crystal	symmetry	system	method	remark	net magnetic moment of the simulation cell (spin only) [μB]	largest atomic spin magnetic moment [μB]
Ca2H2ClBr	P4mm	Se substituting for Cl, 1 in 4	DFT (r2SCAN)	-	1	0.306
orthorhombic Al3PAs2	#44	neutral phosphorus vacancy, 30 atoms/cell	DFT (PBE)	-	1	0.080
cubic BaSnO3	#221	potassium-on-barium substitution, 25% K doping	rev-vdW-DF2	doubtful	0.237	0.018
trigonal ZrSn2S4Se2	#156	neutral tin interstitial, 36 atoms/cell	PBE+D3(BJ)	doubtful	0.441	0.051